Calculated properties

When the (10-10) facet of La3AgGeS7 (#173) (terminated by half a plane of Ag over S) is calculated with r²SCAN, the tensile surface stress averaged over directions is 1.0 N/m.
When Si migration by the vacancy mechanism in InP (zinc-blende, on In's site, paired with a vacancy of In, charge -2) is calculated with RPA+ on r2SCAN's orbitals (remark: this method missed its lab check), the migration barrier (in all three dimensions) is 2.96 eV.
When As on O's site in YZnAsO (P4/nmm) is calculated with r2SCAN with HSE06 band edges, the unpaired electrons (charge +1) is 0.00, the unpaired electrons (charge 0) is 1 and the unpaired electrons (charge -1) is 0.00.
We ran r²SCAN on the (112) facet of Rh2CrSn (#139) (terminated by Rh2CrSn over Rh2CrSn) and found that its outer atoms move out from slab middle (Rh) is -0.15 Å, its outer atoms move out from slab middle (Sn) is 0.16 Å and its outer atoms move out from slab middle (Cr) is -0.03 Å.
We ran r2SCAN with HSE06 band edges on aluminum-site magnesium (MgAl) in Ca3AlN3 (#14) and found that its unpaired electrons (charge +2) is 1, its unpaired electrons (charge +1) is 0.00, its unpaired electrons (charge 0) is 1 and its unpaired electrons (charge -1) is 0.00.
When S on Si's site next to a vacancy of Si in diamond cubic Si (Fd-3m) is calculated with HSE06, the net spin moment (charge +1) is 1 μB and the net spin moment (charge -1) is 1 μB.
When the (001) facet of PtGe2Te2Se2 (#12) (terminated by Se over GeTe, from the bulk band edges) is calculated with r2SCAN+rVV10, the electron affinity is 5.14 eV.
We ran r2SCAN+U on a randomly substituted solid solution of Sr2V0.25Cr0.75O4 (#139) and found that its formation energy is -2.88 eV/atom.